AlIn3N4 (space group P-43m) by HSEsol (remark: doubtful: it includes the strain energy of another functional's geometry) → AlN–InN mixing energy (F4̄3m endmembers as reference) 34.95 meV/atom